## Ba3P [P6_3/mcm, #193], pressurized to 6 GPa
r2SCAN results
remark: doubtful
D(E) averaged from about 0.2 eV below to about 0.2 eV above E_F: 0.650 states/eV per atom